First-principles data

r2SCAN+rVV10 predicts that a shorted PbTiO₃ FeCAP (P4mm phase, (001) orientation) with SrO-terminated SrRuO₃(001) on both sides (17 cation planes thick, ending in TiO2, cubic perovskite SrRuO3 strained to fit the film, abrupt single-domain model, with Hf in place of all the outermost cations at its top interface, polarized away from the top interface) (remark: not checked against measurements) has an out-of-plane lattice strain in the center of the film relative to bulk under the same in-plane strain of -2.8 % and a mean out-of-plane polar cation–anion displacement δ_z in the bulk crystal of 0.41 Å.